Computed values

Crystal & Case & Theory & Remark & Ga 2p3/2 BE (vs. E_vac of the adsorbate-free surface, one-point calibration to experiment) [eV] \\
\hline
hydroxylated β-Ga2O3(010), with 5.8 terminal OH and 5.8 bridging OH per nm² & Ga atom (in CH4GaO; bonded to O and C, and to 2 O of the surface) of the adsorbed product of the step O-GaMe2* + H2O → O-GaMe(OH)* + CH4 (earlier: GaMe3 binds at O-H and loses Me as CH4), coverage 0.73 per nm² & r²SCAN ΔSCF on r²SCAN+rVV10 geometries & its lab check passed, but had no case like this; its calibration, in a metal, may not carry over; the product may have lower forms & 1122.98 \\
α-cristobalite SiO2(101) surface with 4.9 single silanol groups per nm² & Ga atom (bonded to 3 I, and to O of the surface) of intact adsorbed GaI3, θ = 0.61 nm⁻² & PBEsol ΔSCF on r²SCAN+rVV10 geometries & its lab check passed, but had no case like this; its calibration, in a metal, may not carry over & 1123.96 \\
GaN (10-10) face with all top gallium sites singly occupied by NH2 and all top nitrogen sites singly occupied by hydrogen & surface Ga atom (bonded to 3 N, and to C of the adsorbate; 1.7 Å below the adsorbate-free surface's top heavy atom) beside reacted CO (turned into CH2NO (with NH2 from the slab, on Ga)), θ = 1.01 nm⁻² & r²SCAN ΔSCF on r²SCAN+rVV10 geometries & its lab check passed, but had no case like this; its calibration, in a metal, may not carry over; other products may be lower & 1121.12 \\